r2SCAN predicts that BaPdInGe2 (No. 107) has a CIE L* of 79, a CIE 1976 a* coordinate of 2, a CIE 1976 b* coordinate of 9 and a C* (CIELAB color) of 10.
r2SCAN gives TiMnNiGa (F-43m) a CIE L* of 78, a CIE 1976 a* coordinate of 3, a CIE 1976 b* coordinate of 1 and a C* (CIELAB color) of 3.
r2SCAN+rVV10 gives Ga3AsTe3 (No. 8) a CIE L* of 68, a CIE 1976 a* coordinate of -1, a CIE 1976 b* coordinate of -1 and a C* (CIELAB color) of 1.
r2SCAN predicts that Y2Pd3GaSn4 (No. 115) has a CIE L* of 79, a CIE 1976 a* coordinate of -1, a CIE 1976 b* coordinate of 1 and a C* (CIELAB color) of 1.